Computed values

| Crystal | Space group | System | Functional | Result |
|---|---|---|---|---|
| HfNI | #166 | - | HSE06 + SOC | undoped conductivity over relaxation time (600 K) 2.5e-05 ×10¹⁸ per Ω m s |
| EuCu4Al8 | I4/mmm | - | r2SCAN+U | Curie Weiss temperature -37 K |
| intermetallic Zr4FeZn3 | #123 | - | r2SCAN + SOC | orbital moments (spins along c, Fe) 0.040 μB; orbital moments (spins along a, Fe) 0.033 μB |
| AgCuF3 (silver copper fluoride) | #127 | - | HSE06 hybrid DFT | sizes of the largest moments within atomic spheres (Cu) 0.86 μB |
| CdBa2B6O12 | #148 | temp. 300 K | r2SCAN meta-GGA | frequency below which heat is carried (50%) 53 cm-1; frequency below which heat is carried (90%) 109 cm-1 |
| CsMnC3N3 | #225 | temp. 600 K | r2SCAN meta-GGA | frequency below which heat is carried in 100 nm grains (50%) 130 cm-1; frequency below which heat is carried in 100 nm grains (90%) 353 cm-1 |
| Fe3V2WP6O24 | #146 | - | r2SCAN+U shifted to the HSE06 gap | direct absorption at 589 nm 6.8 per μm |
| C24H10Br2F8N4 | P-1 | - | r2SCAN+rVV10 shifted to the HSE06 gap | Abbe number 5.5 |